Formula, Case, Theory, Remark, Result
clean molybdenum (110) surface, "reaction MoCl5 → MoCl4* + Cl* at a full inhibitor layer of diethyl disulfide (bound by Et2S2 → 2 C2H5S*; 2.6 per nm²), less one molecule per cell,, 1.54 nm² supercell", r2SCAN+rVV10, "not checked against measurements; the inhibitors move aside, over an unknown barrier", reaction energy (from the separated reactants to the adsorbed products) -6.90 eV
the reaction HI* + F* → HF* + I* on Ru(0001) precovered with 11.8 O per nm², 1.02 nm² cell, RPBE//rev-vdW-DF2, not checked against measurements, reaction energy (each species adsorbed separately) -1.30 eV